First-principles data

PBEsol gives anatase TiO₂ co-doped with 1 La and 1 V on Ti sites per 16 formula units (lowest arrangement found, stress-free, space group P1, the ideal anatase cell's axes a ≤ b) (remark: the same calculation in PBEsol on the r2SCAN+rVV10 structure missed its lab check) an electronic dielectric constant along a of 6.58, an ε∞ along b of 6.37 and an optical permittivity ε∞ along c of 6.09.